- amorphous phase of In-Ga-Zn-O with 1:1:2 cation stoichiometry, random O atom, pristine structure: LAK with a full core hole on r2SCAN geometries (remark: such values missed their lab check; a learned potential made the glass) E_centroid (O K-edge XAS, 528–548 eV, 1 eV broadening, calibrated to expt. ZnO peak, avg. of the 3 sites bonded to 2 Ga + 1 Zn) 538.73 eV, E_centroid (O K-edge XAS, 528–548 eV, 1 eV broadening, calibrated to expt. ZnO peak, avg. of the 4 sites bonded to 1 Ga + 2 Zn) 538.44 eV, spectral center of mass of the oxygen K-edge XAS within 528–548 eV, after 1 eV broadening and alignment to the measured ZnO peak, mean over the 6 oxygen sites whose bonded neighbors are 1 indium, 1 gallium and 1 zinc 538.47 eV, E_centroid (O K-edge XAS, 528–548 eV, 1 eV broadening, calibrated to expt. ZnO peak, avg. of the 5 sites bonded to 1 In + 3 Zn) 538.56 eV
- amorphous phase of In-Ga-Zn-O with 1:3:6 cation stoichiometry, O atom (of those within 4 Å) whose 1s level changes most at an O vacancy (charge +2): r2SCAN with a full core hole (remark: such values missed their lab check; a learned potential made the glass; some sites aren't minima in HSE06; some sites include a lasting rearrangement of the glass) spectral center of mass of the oxygen K-edge XAS within 528–548 eV, after 1 eV broadening and alignment to the measured ZnO peak, mean over the 3 oxygen sites whose bonded neighbors are 1 indium, 1 gallium and 1 zinc 538.47 eV, spectral center of mass of the oxygen K-edge XAS within 528–548 eV, after 1 eV broadening and alignment to the measured ZnO peak, mean over the 4 oxygen sites whose bonded neighbors are 1 indium, 1 gallium and 2 zinc 538.50 eV, chemical shift of the O K-edge NEXAFS onset from the same atom's defect-free value, mean across 17 sites -0.26 eV, chemical shift of the O K absorption edge onset relative to the same atom with no defect (bottom of the range over 17 sites) -1.11 eV, chemical shift of the O K absorption edge onset relative to the same atom with no defect (top of the range over 17 sites) 0.44 eV, O K-edge onset shift std. dev. (1σ, 17 sites) 0.45 eV
- amorphous InGaZnO4 of low density (5.24 g/cm³), random O atom, defect-free: LAK with a full core hole on r2SCAN geometries (remark: such values missed their lab check; a learned potential made the glass) E_centroid (O K-edge XAS, 528–548 eV, 1 eV broadening, calibrated to expt. ZnO peak, avg. of the 3 sites bonded to 2 Ga + 1 Zn) 538.67 eV, E_centroid (O K-edge XAS, 528–548 eV, 1 eV broadening, calibrated to expt. ZnO peak, avg. of the 3 sites bonded to 2 In + 2 Zn) 538.39 eV, E_centroid (O K-edge XAS, 528–548 eV, 1 eV broadening, calibrated to expt. ZnO peak, avg. of the 3 sites bonded to 1 In + 2 Ga) 538.39 eV, spectral center of mass of the oxygen K-edge XAS within 528–548 eV, after 1 eV broadening and alignment to the measured ZnO peak, mean over the 8 oxygen sites whose bonded neighbors are 1 indium, 1 gallium and 1 zinc 538.36 eV